crystal	symmetry	method	result
SnCu3Sr2Ge4	No. 115	DFT (r2SCAN)	ratio of absorption cross-section to particle volume for a small sphere suspended in water at wavelengths of 400 to 700 nm 14 μm²/μm³; ratio of absorption cross-section to particle volume for a small sphere suspended in water at wavelengths of 700 to 1350 nm 6.3 μm²/μm³
SnIn3Na3O8	No. 166	DFT (r2SCAN)	nearest-neighbour Sn–O distance 2.08 Å; nearest-neighbour In–O distance 2.19 Å; nearest-neighbour Na–O distance 2.44 Å
Ga4Ru3Sc	No. 51	DFT (r2SCAN)	real part of the dielectric constant at a wavelength of 633 nm 3.9; ε_2 at 633 nm 22
Al5Ga4Zn2	No. 2	DFT (r2SCAN)	V/N 16.7 Å3/atom
PtSc3Si3	No. 62	DFT (r2SCAN)	heat of formation -1.06 eV/atom
FeNa2KH6	No. 2	r2SCAN shifted to the HSE06 gap	direct absorption edge (α = 1 μm⁻¹) 3.64 eV; calculated onset energy in excess of the band gap E_g 0.14 eV; direct absorption edge (α = 10 μm⁻¹) 5.62 eV; direct contribution to the absorption coefficient at 589 nm 0.00 per μm; limiting efficiency of a 0.5-micrometre-thick solar cell based on the direct absorption spectrum 0.6 %
Ga2PdZr	No. 123	DFT (r2SCAN)	real part of the dielectric constant at a wavelength of 633 nm -0.82; ε_2 at 633 nm 16
AuCu5Ge2	No. 139	DFT (r2SCAN)	real part of the dielectric constant at a wavelength of 633 nm -14; ε_2 at 633 nm 6.2
Pt2Mg8Ge	No. 71	DFT (r2SCAN)	spectral reflectance R(λ) at 450 nm 58 %; spectral reflectance R(λ) at 550 nm 55 %; spectral reflectance R(λ) at 633 nm 56 %; spectral reflectance R(λ) at 650 nm 58 %
Cm2GeMoO8	No. 82	DFT (r2SCAN)	total moment μ_tot 0.00 μB per formula unit
cubic inverse perovskite Ca3GeO	-	DFT (r2SCAN)	K_0 65 GPa
Ni3Ge2O5(OH)4	P31m	r2SCAN+U+rVV10	elastic tensor component C11 157 GPa; elastic tensor component C12 50.0 GPa; elastic tensor component C13 26.2 GPa; elastic tensor component C33 114 GPa; elastic tensor component C44 9.3 GPa; elastic tensor component C15 -1.2 GPa
V4GaSiC2	P-6m2	DFT (r2SCAN)	heat of formation -0.58 eV/atom
vanadium(III) borate	No. 11	r2SCAN+U	heat of formation -2.59 eV/atom
CsK2PuCl6	R3	r2SCAN+rVV10	on-site magnetic moment m_Pu 4.71 Bohr magnetons
Ga2CuPdLa	No. 129	DFT (r2SCAN)	5d-projected local density of states at the Fermi level per eV per lanthanum atom 1.06; 4f-projected local density of states at the Fermi level per eV per lanthanum atom 0.099; 4d-projected local density of states at the Fermi level per eV per palladium atom 0.24; 3d-projected local density of states at the Fermi level per eV per copper atom 0.16; 4s-projected local density of states at the Fermi level per eV per gallium atom 0.049; 4p-projected local density of states at the Fermi level per eV per gallium atom 0.71